[PBEsol ΔSCF on r²SCAN+rVV10 geometries] bare α-Al2O3(0001), surface Al atom (bonded to 3 O, and to Cl of the adsorbate; 0.4 Å above the adsorbate-free surface's top heavy atom; one of 3 alike) beside intact adsorbed AlCl3, coverage 0.73 per nm² (remark: its lab check passed, but had no case like this): core-level Al 2p3/2 binding-energy shift (relative to the substrate's own line) = 0.50 eV
[r²SCAN ΔSCF on r²SCAN+rVV10 geometries] bare RuAl(110), surface Al atom (bonded to 6 Ru and 4 Al, and to I and Ti of the adsorbate; 0.1 Å below the adsorbate-free surface's top heavy atom; one of 2 alike) beside reacted TiI4 (split into I3Ti (on Al and Ru) and I (on Al and Ru)), coverage 1.00 per nm² (remark: its lab check passed, but had no case like this; other products may be lower): core-level Al 2p3/2 binding-energy shift (relative to the substrate's own line) = 0.38 eV, initial-state part of the Al 2p3/2 shift (relative to the substrate's own line) = 0.49 eV, final-state (screening) part of the Al 2p3/2 shift (relative to the substrate's own line) = -0.11 eV
[PBEsol ΔSCF on r²SCAN+rVV10 geometries] NiAl(110) (clean surface), surface Al atom (bonded to 6 Ni and 2 Al, and to F of the adsorbate; 0.2 Å above the adsorbate-free surface's top heavy atom; one of 2 alike) beside intact adsorbed TiF4, adsorbate coverage of 1.08 per nm² (remark: its lab check passed, but had no case like this): core-level Al 2p3/2 binding-energy shift (relative to the substrate's own line) = 0.54 eV